Computed values

According to r2SCAN+rVV10, a single Cu adatom on 1 ML pseudomorphic Ni/Co(0001) (remark: not checked against measurements; the added element's arrangement is assumed) has a hopping diffusion barrier in the easiest direction of 0.061 eV.
At the DFT-PBEsol level, a single W adatom on W(110) with Al in a quarter of its top layer (remark: not checked against measurements; the added element's arrangement is assumed) shows a hopping diffusion barrier in the easiest direction of 1.851 eV.
According to RPBE, an isolated Al adatom on NH-terminated TiN(111) (1 ML NH on the sites of the next N layer) (remark: the same calculation in r2SCAN+rVV10 missed its lab check on barriers; an idealized termination) has a hopping diffusion barrier in the easiest direction of 0.648 eV.
According to r2SCAN+rVV10, a single S atom adsorbed on Cu(111) (remark: this method missed its lab check on barriers) has a hopping diffusion barrier in the easiest direction of 0.159 eV.
According to DFT-PBEsol, a single W adatom on Ru(0001) with Co in a quarter of its top layer (remark: not checked against measurements; the added element's arrangement is assumed) has a hopping diffusion barrier in the easiest direction of 0.720 eV.
According to DFT-PBEsol, a single Mo adatom on Ta(110) with Ru in a quarter of its top layer (remark: not checked against measurements; the added element's arrangement is assumed) has a hopping diffusion barrier in the easiest direction of 1.401 eV and a barrier for exchange with a surface atom of 1.162 eV.
According to rev-vdW-DF2, a lone indium adatom on the graphene surface (remark: the same calculation in r2SCAN+rVV10 missed its lab check on barriers) has a hopping diffusion barrier in the easiest direction of 0.059 eV.
According to DFT-PBEsol, a single W atom adsorbed on Rh(100) (remark: the same calculation in r2SCAN+rVV10 missed its lab check on barriers; the adatom is metastable, as it's lower once it enters or rearranges the surface) has a hopping diffusion barrier in the easiest direction of 1.611 eV and a barrier for exchange with a surface atom of 0.885 eV.
According to RPBE, a single Cu adatom on Mo(110) with Ta in a quarter of its top layer (remark: not checked against measurements; the added element's arrangement is assumed) has a hopping diffusion barrier in the easiest direction of 0.317 eV.
At the DFT-PBEsol level, a single Al adatom on Al(111) with a 3:1 Al:Zn mixed surface layer (remark: not checked against measurements; the added element's arrangement is assumed) shows a hopping diffusion barrier in the easiest direction of 0.149 eV and a barrier for exchange with a surface atom of 0.308 eV.
At the rev-vdW-DF2 level, a single H adatom on clean Si(100)-p(2×2) with buckled dimers (remark: the same calculation in r2SCAN+rVV10 missed its lab check on barriers; the search for paths was incomplete) shows a hopping diffusion barrier in the easiest direction of 1.663 eV and a hopping diffusion barrier in the second easiest direction of 1.786 eV.
At the HSE06//r2SCAN+rVV10 level, a single Mn adatom on a MoS2 monolayer (remark: the same calculation in r2SCAN+rVV10 missed its lab check on barriers; functionals disagree on its spin) shows a hopping diffusion barrier in the easiest direction of 0.185 eV.
According to RPBE, a single Ir adatom on Ir(111) with a 3:1 Ir:Mg mixed surface layer (remark: not checked against measurements; the added element's arrangement is assumed) has a hopping diffusion barrier in the easiest direction of 1.275 eV and a barrier for exchange with a surface atom of 0.955 eV.
At the r2SCAN+rVV10 level, a single P adatom on bare θ-TaN(0001), ending in Ta (remark: this method missed its lab check on barriers; the slab's magnetism may be an artefact) shows a hopping diffusion barrier in the easiest direction of 0.639 eV.